First-principles data

SOGGA gives YHfNi2 (P4/mmm) a lowest q = 0 optical phonon frequency ν_opt (minus sign if imaginary) of 78.43 1/cm. r²SCAN+D3(BJ) predicts that K2SI3Br3 (Fmm2) (remark: doubtful) has a direction-averaged hole mass mh (harmonic mean) of 0.820 mₑ. PBEsol predicts that Al2Te3 (aluminum telluride) (I4_1md, No. 109) has a K0 of 18 GPa. PBEsol predicts that intermetallic FeNi6Zn (P4/mmm, No. 123) has a unit-cell parameter a of 3.507 Å, a lattice parameter c of 6.973 Å, a density of 9.167 g/cm^3 and an average distance from each atom to its closest neighbor of 2.454 Å. HSE06 gives intermetallic ScRhSnAl4 (P4/mmm, No. 123) (+1% biaxial strain in the (100) plane) a volume per atom of 18.1 Å³/atom. HSE06 predicts that intermetallic HfPdAu (I4mm, No. 107) has a theoretical VBM–CBM gap of 0.00 eV. r²SCAN+rVV10 gives wolframite-type WMgO4 (P2/c, No. 13) (+1% biaxial strain in the (001) plane) an energy difference ΔE with respect to the unstrained lattice of 1.605 meV/atom and a mean biaxial stress (tension positive) of 2.700 GPa. MS1 gives Hf4GaS8 (hafnium gallium sulfide) (F-43m, No. 216) a ΔHf of -1.42 eV per atom.